First-principles data

formula; system; theory; remark; result
gas-phase dissociation SiMe3(OPh) → SiMe2(OPh) + CH3; -; PBE0-D3(BJ)//ωB97X-D3(BJ); not checked against measurements; D_0 3.83 eV
baddeleyite-type hafnia; Pd_{Hf}, net spin 0 μB at charge 0 and 1 μB at charge -1; DFT-HSE06; -; "mass-weighted atomic displacement between the relaxed 0 and -1 charge states 2.19 amu^½ Å; largest shift in atomic position between the relaxed 0 and -1 charge states 0.23 Å"